When YAuAs2 (P4/nmm) (spin polarisation off) is calculated with r2SCAN, the ρ is 8.86 g/cc, the cohesive energy (E_coh) is 4.14 eV per atom and the density of states at the Fermi level is 0.215 per eV per atom.

We ran PBEsol on Rb2VRh3As4 (Cmme) and found that its ρ is 6.19 g/cc and its density of states at the Fermi level is 0.37 per eV per atom.

In experiments on K2SnBr6 (phase not stated), the density is 3.78 g/cm³. When cubic K2SnBr6 is calculated with r2SCAN, the ρ is 3.72 g/cc, the decomposition energy (negative if stable) is 16 meV/atom and the cohesive energy (E_coh) is 2.79 eV per atom.

When V2Be2SiB (Cmcm) is calculated with r2SCAN, the ρ is 4.60 g/cc, the decomposition energy (negative if stable) is 185 meV/atom, the cohesive energy (E_coh) is 4.99 eV per atom and the density of states at the Fermi level is 0.34 per eV per atom.

We ran r2SCAN on Sc3Ni3Ga2Si (P-62m) and found that its ρ is 5.79 g/cc, its decomposition energy (negative if stable) is 87 meV/atom, its cohesive energy (E_coh) is 4.71 eV per atom and its density of states at the Fermi level is 0.57 per eV per atom.

We ran r2SCAN on ErNi4As2 (P4_2/mnm) and found that its ρ is 9.58 g/cc, its decomposition energy (negative if stable) is -1 meV/atom and its density of states at the Fermi level is 0.68 per eV per atom.

We ran r2SCAN on Li3NiCo4O8 (R-3m) and found that its ρ is 5.47 g/cc, its decomposition energy (negative if stable) is 44 meV/atom and its cohesive energy (E_coh) is 4.75 eV per atom.

When Ta6MnNi2 (I4/mcm) (spin polarisation off) is calculated with r2SCAN, the ρ is 14.94 g/cc, the cohesive energy (E_coh) is 6.83 eV per atom and the density of states at the Fermi level is 1.00 per eV per atom.